We ran WC on monoclinic MgHfO3 in C2/m and found that its mean electron effective mass is 0.40 electron masses.
When trigonal MgCd5S3Se3 in P3m1 is calculated with DFT (PBEsol), the volume is 26.0 Å³ per atom.
When tetragonal Ca2AgInSe4 in I-42m is calculated with HSE06 hybrid DFT, the calculated band gap is 2.28 eV.
When monoclinic HfTaSi2O7 in C2 is calculated with DFT (PBEsol), the formation energy is -2.62 eV per atom.
When tetragonal LaCo2In2B in P4/mmm is calculated with r2SCAN+SOC, the density of states within about 0.2 eV of the Fermi level is 0.390 states/eV per atom, the largest spin moment on one atom is 1.076 μB and the largest orbital moment on one atom, in size is 0.039 μB.
We ran PET-MAD-S 1.6+D3(BJ) (machine-learned potential) on AgRhSe2 in R3m and found that its formation energy is -0.33 eV per atom.
We ran DFT (PBEsol) on IrNiSi in P42/mmc and found that its lowest optical phonon at the zone centre (negative if imaginary) is 128.9 cm⁻¹, its resistivity from phonons at 300 K (in the basal plane) is 5.615 μΩ cm, its resistivity from phonons at 300 K (along c) is 8.268 μΩ cm, its electron-phonon coupling constant λ is 0.201 and its electrons' mean free path at 300 K is 17.66 nm.
We ran HSE06 hybrid DFT on cubic BaSrZnWO6 in F-43m and found that its lowest optical phonon at the zone centre (negative if imaginary) is -73.49 cm⁻¹.
When hexagonal VMoSe2Te2 in P-6m2 is calculated with r2SCAN+rVV10, the elastic constant C44 is 13.53 GPa, the largest spin moment on one atom is 1.123 μB and the Poisson's ratio (Hill average) is 0.242.
We ran PBEsol+SOC on rhombohedral Ca2Rh3Li in R-3m and found that its net magnetic moment is 0.10 μB per atom.
When Sn2BO3Br in P321 is calculated with TPSS, the volume is 19.7 Å³ per atom.
We ran r2SCAN meta-GGA on hexagonal Ca2PdCuP2 in P-6m2 and found that its elastic constant C33 is 111.5 GPa, its elastic constant C44 is 37.17 GPa, its Poisson's ratio (Hill average) is 0.286, its longitudinal speed of sound in a polycrystal is 5.569 km/s, its transverse speed of sound in a polycrystal is 3.049 km/s and its elastic Debye temperature is 378.1 K.
When rhombohedral Pb4CdSTe4 in R-3m (under an applied pressure of 6 GPa) is calculated with CAM-B3LYP, the volume is 29.2 Å³ per atom.
When orthorhombic BaCO3 in Ama2 (lattice parameters set to SrCO3 values) is calculated with HSE06 hybrid DFT (remark: doubtful: a control may not isolate what it is meant to, or may not be quite as described), the calculated band gap is 6.04 eV.
When tetragonal Ga4PAs2Sb in I-42m is calculated with WC, the mean electron effective mass is 0.03 electron masses.
When trigonal ordered In0.5Ga0.5N in P3m1 (under an applied pressure of 1.5 GPa) is calculated with B1WC, the volume is 13.1 Å³ per atom.